r2SCAN+rVV10 gives Ir5 adsorbed on the fluorinated α-Al2O3(0001) surface with 15.3 bridging F atoms per nm² (lowest-energy flat-lying configuration) (remark: the flat form isn't level) a shortest Ir-Ir distance within the cluster of 2.29 Å, a shortest distance to a surface F atom of 3.20 Å, a net Bader charge on the cluster of 0.08 e, a net Hirshfeld spin moment on the cluster of 7.0 μB and an adhesion energy against the free cluster frozen in this shape (positive if bound) of 0.61 eV.